First-principles data

an adlayer of atomic H on Ni/Si-terminated NiSi(111), 1.16 nm² cell; rev-vdW-DF2 (remark: the surface itself rearranges); work function (10.4 per nm²): 4.81 eV; mean Bader charge per adsorbate (10.4 per nm²): -0.53 e; work function (23.3 per nm²): 4.59 eV; mean Bader charge per adsorbate (23.3 per nm²): -0.47 e
the gas-phase ion-pair formation e⁻ + RuO2I2 → RuOI2⁺ + O⁻ + e⁻; ωB97M-V//ωB97X-D3(BJ) (remark: not checked against measurements); thermochemical threshold energy at 0 K: 11.40 eV
the reaction RuO(acac)* → RuO* + acac* on Ru(0001), acac: acetylacetonate; rev-vdW-DF2 (remark: this method puts whole depositions too far uphill); reaction energy (each species adsorbed separately): 0.06 eV
amorphous Si3N4 surface with 4.3 NH2 nm⁻² and 4.3 NH nm⁻², reaction Mo(MeCp)(CO)2(NO) → Mo(MeCp)(CO)(NO)* + CO (Mo(MeCp)(CO)2(NO) = dicarbonyl(methylcyclopentadienyl)(nitrosyl)molybdenum) at a full inhibitor layer of acetic acid (bound by AcOH + NH2* → C2H3O2* + NH3; 4.3 per nm²), 1.16 nm² cell, gas at 10 Pa; transition-state theory on optB88-vdW//r2SCAN+rVV10 (remark: not checked against measurements; an unconfirmed saddle; its edge-sharing tetrahedra may be unusually reactive; one patch of a glass that a learned potential made; the slab has a lower form; with estimated vibrations); log10 of the net rate per site in s⁻¹, ignoring competing reactions (150 °C): -21.6; log10 of the net rate per site in s⁻¹, ignoring competing reactions (250 °C): -17.8; log10 of the net rate per site in s⁻¹, ignoring competing reactions (350 °C): -15.2
alpha-GeTe, H_Te; HSE06 (remark: spin-orbit coupling matters here, and is left out; a charge may not be stable; a less sure level; this method missed its lab check); transition level above valence band (+1/-1): 0.04 eV; transition level below conduction band (+1/-1): 0.69 eV
the second transition state in the aqueous cleavage of the Si-O bond of Si(NHSiH3)(OSiH3)(OH)-OSiH3 (a cluster model of silicon oxynitride) by water, 3 further explicit waters, in pure water, associative path; at this point: H transfer; ωB97M-V/SMD//B3LYP-D4; Si-O Wiberg bond order (bond to the leaving group): 0.52; intrinsic atomic orbital charge on the central Si: 1.82 e; intrinsic atomic orbital charge on the leaving O: -1.01 e
one F atom replacing one O atom in amorphous In-Ga-Zn oxide (In:Ga:Zn atomic ratio 4:1:1), at an O site originally bonded to Ga at 1.85 Å, Ga at 1.87 Å, In at 2.13 Å; HSE06 (remark: a learned potential made the glass; not checked against measurements; one site in one model; in a larger cell the conduction band may take its electrons; includes a lasting rearrangement of the glass); transition level below conduction band (+1/-1): -1.71 eV
gaseous ZnMe2, name: dimethylzinc; ωB97M-V//ωB97X-D3(BJ); C 2p share of the orbital emptied by vertical ionization: 88 %; C 2s share of the orbital emptied by vertical ionization: 6 %; share of the orbital emptied by vertical ionization that lies outside the free atoms' occupied shells: 5 %; root-mean-square radius of the orbital emptied by vertical ionization: 2.0 Å
the gas-phase ion-pair formation e⁻ + Ru(CO)4(NH3) → Ru(CO)3(NH3)⁻ + CO⁺ + e⁻; r2SCAN-D4//ωB97X-D3(BJ) (remark: not checked against measurements); thermochemical threshold energy at 0 K: 14.37 eV
tetragonal (P42/nmc) HfO2 with Sc on 6.25% of the cation sites and compensating vacancies on 1.56% of the O sites, clamped to the polar phase's (111) plane at -2% biaxial strain, in its own lowest orientation, one quasi-random Hf30Sc2O63 cell; r2SCAN+rVV10 (remark: not checked against measurements; the tetragonal cell is distorted, and is tetragonal only on average); shortest edge of the pseudocubic cell: 5.057 Å; middle edge of the pseudocubic cell: 5.061 Å; longest edge of the pseudocubic cell: 5.180 Å
an isolated pair of neutral Be and Xe atoms, lowest electronic state found, relative to the separate atoms; scalar-relativistic LDA (remark: not checked against measurements); interaction energy (0.125 Å apart): 9836.4 eV; interaction energy (0.15 Å apart): 7186.9 eV; interaction energy (0.2 Å apart): 4232.3 eV; interaction energy (0.25 Å apart): 2662.6 eV; interaction energy (0.3 Å apart): 1762.2 eV; interaction energy (0.35 Å apart): 1226.3 eV
electron ionization of gaseous TiO(OH)2 with neutral loss of TiO(OH) to leave OH⁺ and 2 free electrons; CCSD(T)//ωB97X-D3(BJ) (remark: not checked against measurements; some of this molecule's thresholds have a large triples correction); thermochemical threshold energy at 0 K: 18.45 eV
electron ionization of gaseous FeF(CO)2 with neutral loss of FeF(CO) to leave CO⁺ and 2 free electrons; B2GP-PLYP-D3(BJ)//ωB97X-D3(BJ) (remark: not checked against measurements; a ground state's spin is unsure; spin-contaminated); thermochemical threshold energy at 0 K: 14.36 eV
a-HfO2 slab with 6.7 surface OH per nm², reaction C3H9Si* + H2O → C3H10OSi + H* at a full inhibitor layer of (dimethylamino)trimethylsilane (bound by SiMe3(NMe2) + H* → SiC3H9* + C2H7N; 2.5 per nm²), 1.19 nm² cell; HSE06-D3(BJ)//r2SCAN+rVV10 (remark: r2SCAN+rVV10 missed its lab check on layers' densities and losses; a higher saddle may lie on the way; one patch of a glass that a learned potential made); activation barrier (from the adsorbed state): 1.80 eV; transition-state energy (relative to the separated reactants): 0.92 eV
gas-phase dissociation Ta(NMe2)2⁻ → Ta(NMe2)⁻ + NMe2; ωB97M-V//ωB97X-D3(BJ) (remark: not checked against measurements); dissociation energy at 0 K: 3.81 eV
InGaZnO4 with an amorphous structure, O atom (bonded to 1 Ga and 2 Zn; 2.51 Å from the defect) at an O vacancy (charge +2; the missing O was bonded to 2 In and 2 Zn; nearest metals Zn at 2.1 Å, In at 2.3 Å, In at 2.4 Å, Zn at 2.6 Å and Ga at 3.2 Å); LAK on r2SCAN geometries (remark: such values missed their lab check; a learned potential made the glass); quadrupole coupling C_Q of ¹⁷O: 5.15 MHz